clean Cu(111), reaction Ru(dmbd)(CO)3 → Ru(dmbd)(CO)2* + CO* (Ru(dmbd)(CO)3 = tricarbonyl(2,3-dimethylbutadiene)ruthenium) at a full inhibitor layer of acetylacetone (enol) (bound by Hacac → C5H7O2* + ½ H2; 2.7 per nm²), 1.48 nm² surface unit cell, gas-phase pressure of 10 Pa
functional: transition-state theory on rev-vdW-DF2//r2SCAN+rVV10
remark: not checked against measurements; the inhibitors move aside, over an unknown barrier; with estimated vibrations
Arrhenius activation energy of the reaction from the adsorbed state at 250 °C: 1.42 eV
decadic logarithm of the rate coefficient in s⁻¹ for reaction out of the adsorbed state at 250 °C: -2.6
log10 of the reverse rate constant in s⁻¹ at 250 °C: 11.8
base-10 logarithm of the per-site forward rate in s⁻¹ at 250 °C, assuming no reverse reaction: -13.6

HfO₂, polar orthorhombic phase (Pca21), +2% biaxially strained (001) film, homogeneous polarization reversal, O ions traversing the metal planes, Pbcm path
functional: HSE06 on r2SCAN+rVV10 geometries
remark: not checked against measurements
barrier height for polarization switching: 208.5 meV per formula unit

am-InGaZnO₄, O atom (bonded to 1 In, 1 Ga and 2 Zn; 3.63 Å from the defect) at an O vacancy (charge 0; the missing O was bonded to 1 In, 1 Ga and 1 Zn; nearest metals Ga at 1.7 Å, Zn at 1.8 Å, In at 2.4 Å, Zn at 3.2 Å and In at 3.4 Å)
functional: HSE06 on r2SCAN geometries
remark: such values missed their lab check; a learned potential made the glass
¹⁷O quadrupole coupling constant (C_Q): -2.87 MHz

initially bare diamond(100), with symmetric dimers (2×1), after adsorbing 11.9 F per nm², removal of one surface atom as CF2(g), 1.01 nm² cell
functional: HSE06//r2SCAN+rVV10
remark: not checked against measurements; an upper bound; r2SCAN+rVV10's magnetism here may be an artefact
ΔE_removal at the most favorable site found, with any ligands drawn from the surface: 7.71 eV